Compound & Functional & Remark & Reaction energy (each species adsorbed separately) [eV] \\
\hline
the reaction RhF5* → RhF4* + F* on Al/Rh-terminated RhAl(110) & optB88-vdW//rev-vdW-DF2 & this method puts whole depositions too far uphill & -1.79 \\
conversion of the ring species cyclo[C(CH$_{2}$CH$_{3}$)CH$_{2}$CH$_{2}$CH$_{2}$CH]* to cyclo[C(CH$_{2}$CH$_{3}$)CH$_{2}$CH$_{2}$CHCH]* with release of H* onto Al/Co-terminated CoAl(110) & optB88-vdW//rev-vdW-DF2 & not checked against measurements & -0.40 \\
the reaction CH3CHCH2* → CH2CHCH2* + H* on Mo(111) & r²SCAN+rVV10//rev-vdW-DF2 & not checked against measurements & -0.35 \\
Ir(CH$_{2}$CHCH$_{2}$)(CO)$_{3}$* + H* → Ir(CO)$_{3}$* + CH$_{3}$CHCH$_{2}$* on the Si-terminated IrSi(011) surface (b < a < c) & optB88-vdW//rev-vdW-DF2 & this method puts whole depositions too far uphill & -0.83 \\